{"compound": "a single Pt adatom on bare NiSi(010), in the setting Pnma, whose b is the shortest axis", "method": "r²SCAN+rVV10", "remark": "the thin slab distorts; the surface is metastable, as it has a lower form", "closest Si separation at the energetically most favourable adsorption site [Å]": 2.33, "adatom height at the lowest-energy site, relative to the outermost atom of the clean surface [Å]": 0.58, "net Bader charge at the lowest-energy adsorption site [e]": -1.32, "absolute value of the Hirshfeld-projected spin moment on the adatom, most stable site [μ_B]": 0.00}